Computed values

| Formula | Space group | Case | Functional | Remark | Result |
|---|---|---|---|---|---|
| zinc-blende ZnSe | F-43m | substitutional hydrogen on the selenium site, charge state +1, off-center H, free-carrier scattering neglected, defect concentration 1×10²⁰ cm⁻³ | PBEsol (partly with r2SCAN force constants) + T-matrix and Boltzmann transport | the same calculation in r2SCAN missed its lab check on dopants that give free carriers | lattice thermal conductivity at 300 K (with only the defect's mass change) 16.3 W/(m K) |
| c-boron nitride | - | substitutional rhodium on the boron site | DFT (r2SCAN) | - | Bader charge of the Rh atom (defect charge +2) 1.20 e; Bader charge of the Rh atom (defect charge +1) 1.07 e; Bader charge of the Rh atom (defect charge -1) 0.73 e; Bader charge of the Rh atom (defect charge -2) 0.48 e |
| 4H-silicon carbide | - | beryllium–fluorine complex (Be_Si–F_i), 4H polytype, charge -1, C1 symmetry, local vibrational mode: the 3rd highest of 5, in a phonon gap | DFT (r2SCAN) | its lab check passed, but had no case like this | harmonic wavenumber 713 cm-1; harmonic wavenumber (¹³C in place of ¹²C at a C 1.80 Å from the defect's Be) 707 cm-1 |
| bare Cu(100) | - | ordered monolayer of the phosphonic acid C11H26NO3P (R-PO(OH)2 → RPO3H* + ½ H2, R = 11-aminoundecyl), 4.51 molecules per nm², 2 per cell | optB88-vdW on rev-vdW-DF2 geometries | not checked against measurements | reaction energy per molecule (from the uncoated surface and the gas, negative if favourable) -3.23 eV |
| amorphous In-Ga-Zn oxide (In:Ga:Zn = 2:1:1) | - | O atom (bonded to 2 In, 1 Ga and 1 Zn; 3.96 Å from the defect) at interstitial H (charge +1; as a hydroxyl; nearest metals Zn at 2.5 Å, In at 2.6 Å, Zn at 2.7 Å, Ga at 2.9 Å and Zn at 2.9 Å) | LAK on r2SCAN geometries | such values missed their lab check; a learned potential made the glass; includes a lasting rearrangement of the glass | quadrupole coupling C_Q of ¹⁷O -3.19 MHz |
| m-zirconia | - | titanium–yttrium complex (Ti_Zr–Y_Zr), charge 0, spin 1/2, about C1 symmetry, nucleus: O with 1 Ti at 2.07 Å and 3 Zr at 2.19 to 2.48 Å, 2.66 Å from the atom with the most spin | DD-PBE0 on HSE06 geometries | a lower, rearranged state exists | isotropic ¹⁷O hyperfine coupling a -4.35 MHz; axial ¹⁷O hyperfine coupling b (A∥ = a + 2b) -4.56 MHz; quadrupole coupling eQVzz/h of ¹⁷O -0.95 MHz; net spin on the atom (in its Voronoi cell) 0.024 electrons |
| an extra Ru atom in amorphous TiSi2O6 | - | charge +1, mean over cells' lowest sites | DFT (r2SCAN) | this method missed its lab check; a learned potential made the glass; charge or spin leaves the guest in some cells | distance from Ru to its nearest atom 2.08 Å |
| hydroxylated α-Al2O3 (0001) with a bridging OH density of 15.3 nm⁻² | - | reaction O-H* + LaCp3 → O-La(C5H5)2* + CpH (first ligand exchange), A_cell = 1.37 nm² | RPBE//r2SCAN+rVV10 | not checked against measurements | reaction energy (from the separated reactants to the separated products) 0.46 eV; reaction energy (from the separated reactants to the adsorbed products, before desorption) 0.96 eV; desorption energy of the gaseous product -0.50 eV |
| tantalum migration along a Σ5 [001](310) symmetric tilt grain boundary of bcc-Mo | - | - | DFT (r2SCAN) | this method missed its lab check | segregation energy from its most stable site in bulk Mo (negative if bound) 0.03 eV |
| amorphous In-Ga-Zn oxide (In:Ga:Zn = 1:2:1) | - | O atom (bonded to 1 In, 1 Ga and 1 Zn; 3.86 Å from the defect) at interstitial H (charge -1; as H on metal; nearest metals Ga at 1.6 Å, Ga at 2.7 Å, Zn at 2.7 Å, Zn at 3.0 Å and Zn at 3.3 Å) | LAK on r2SCAN geometries | such values missed their lab check; a learned potential made the glass; usually not the lowest form at this charge | quadrupole coupling C_Q of ¹⁷O 4.57 MHz |
| Mo diffusion along the (11-21)[1-100] symmetric tilt grain boundary in hcp Ru | - | - | DFT (PBEsol) | the same calculation in r2SCAN missed its lab check | segregation energy from its most stable site in bulk Ru (negative if bound) -0.18 eV |
| α-cristobalite SiO2(101) with 4.9 single silanols per nm² | - | band of the Hf-O stretch of OH bonded to Hf (mixed with the bend of OH bonded to Hf; the 2nd highest in wavenumber of 3 such; one mode per cell) at the reacting site before the step Hf-O-H* + AlMe3 → Hf-O-AlMe2* + CH4 (earlier: HfCl4 binds at O-H and loses Cl as HCl, then H2O replaces the grafted group's Cl with OH, releasing HCl (three times)), 1.6 nm² cell | r2SCAN+rVV10 | such values missed their lab check in r2SCAN+rVV10; less sure, as it couples to atoms that were held | harmonic wavenumber 616 cm-1 |
| otherwise chlorine-covered germanium (001)-(2×1) surface | - | reaction H2O(g) → OH* + H* (dissociative adsorption) at the two atoms of one dimer (bare Ge and bare Ge), in-plane supercell area 2.56 nm² | transition-state theory on HSE06-D3(BJ)//r2SCAN+rVV10 | r2SCAN+rVV10 missed its lab check on barriers | log10 of the rate of crossing the barrier in s⁻¹ (from the gas at 1 Torr, per free site, 300 °C) 0.8; log10 of the rate of crossing the barrier in s⁻¹ (from the gas at 1 Torr, per free site, 400 °C) 1.0; log10 of the rate of crossing the barrier in s⁻¹ (from the gas at 1 Torr, per free site, 500 °C) 1.2; log10 of the rate constant of crossing the barrier in s⁻¹ (from the adsorbed state, 300 °C) 2.8; log10 of the rate constant of crossing the barrier in s⁻¹ (from the adsorbed state, 400 °C) 4.2; log10 of the rate constant of crossing the barrier in s⁻¹ (from the adsorbed state, 500 °C) 5.4 |
| hydroxylated anatase TiO2(001) with 4.7 terminal OH/nm² | - | reaction O-H* + Zr(NMe2)4 → O-Zr(NMe2)3* + HNMe2 (first ligand exchange), in-plane supercell area 1.28 nm² | r2SCAN+rVV10 | not checked against measurements; other bonds change too | reaction energy (from the separated reactants to the separated products) -2.75 eV; reaction energy (from the separated reactants to the adsorbed products, before desorption) -3.78 eV; desorption energy of the gaseous product 1.03 eV |
| wurtzite aluminum nitride | - | zinc–vacancy complex (Zn_Al–V_N), charge +1, spin 1/2, about Cs symmetry, nucleus: Al with 3 N at 1.84 to 1.85 Å, with the most spin, mean of 2 alike | PBEsol on HSE06 geometries | the isotropic part lacks core polarization | isotropic ²⁷Al hyperfine coupling a 81.6 MHz; axial ²⁷Al hyperfine coupling b (A∥ = a + 2b) 13.4 MHz |
| amorphous In-Zn oxide (In:Zn = 1:2) | - | Zn atom (bonded to 4 O; 3.24 Å from the defect) at an O vacancy (charge +2; the missing O was bonded to 2 In and 2 Zn; nearest metals In at 2.4 Å, Zn at 2.5 Å, Zn at 2.7 Å, In at 2.8 Å and Zn at 2.9 Å) | LAK on r2SCAN geometries | such values missed their lab check; a learned potential made the glass; includes a lasting rearrangement of the glass | quadrupole coupling C_Q of ⁶⁷Zn 27.3 MHz |